DFT results

When ZrTa2C3 in P-3m1 is calculated with vdW-DF-cx (remark: doubtful: it includes the strain energy of another functional's geometry), the E_f is -0.87 eV/atom.

When AuCuGe2 in P-3m1 is calculated with PET-OMAD-S (machine-learned potential), the E_f is 0.01 eV/atom.

We ran GGA-PBEsol on LaPt2Zn in P63/mmc and found that its E_f is -0.91 eV/atom.

We ran GGA-PBE on BrClTi in P4/nmm, tetragonal and found that its E_f is -1.05 eV/atom.

When rock-salt ScBi in Fm-3m is calculated with GGA-PBEsol, the E_f is -0.74 eV/atom.

When intermetallic TaNb2MoAl12 in Pmmm, orthorhombic is calculated with revTPSS (remark: doubtful: it includes the strain energy of another functional's geometry), the E_f is -0.37 eV/atom.

When ordered Hf0.5Ti0.5N in P-6m2, hexagonal is calculated with MACE-MPA-0 (machine-learned potential), the E_f is -1.73 eV/atom.

We ran PBE+D3(BJ) on a 2D form of Au2O4S in Fddd, orthorhombic (1 layer) and found that its E_f is -0.51 eV/atom.

We ran GGA-PBEsol on Ga3AlN4 in Cm and found that its E_f is -0.80 eV/atom.

We ran GGA-PBE on BeFeNiSi (beryllium iron nickel silicide) in F-43m, cubic (remark: doubtful: it includes the strain energy of another functional's geometry) and found that its E_f is -0.45 eV/atom.

We ran GGA-PBEsol on ordered MoGe0.5Si1.5 in Amm2, orthorhombic and found that its E_f is -0.49 eV/atom.

We ran rev-vdW-DF2 on a sheet of Hf3TiS8 in P2/m (1 layer) and found that its E_f is -1.59 eV/atom.